According to DFT (PBEsol), Sn<sub>8</sub>AuAg (C222, #21) has a lowest optical phonon at the zone centre (negative if imaginary) of 24.75 cm⁻¹.

At the DFT-LDA level, NbIrSi (F-43m) shows a lowest optical phonon at the zone centre (negative if imaginary) of 239.4 cm⁻¹.

At the PET-OMAD-S+D3(BJ) (machine-learned potential) level, AgCOBr (Pmn2<sub>1</sub>, #31) shows a lowest optical phonon at the zone centre (negative if imaginary) of 32.92 cm⁻¹.

At the PET-OMAD-S (machine-learned potential) level, KBC (P-6m2, #187) shows a lowest optical phonon at the zone centre (negative if imaginary) of 199.8 cm⁻¹.